Substitutional Sn on the In site in Sc₂InSe in R-3m (1 in 7) was studied in MS-B86bl, where its average DOS within approximately ±0.4 eV of the Fermi level equals 0.449 states/eV per atom. Substitutional W on the Ti site (next to 1 Rh and 12 Ti) in Ti₅Rh in P4/mmm (1 in 20) was studied in DFT-LDA, where its average DOS within approximately ±0.4 eV of the Fermi level equals 1.361 states/eV per atom.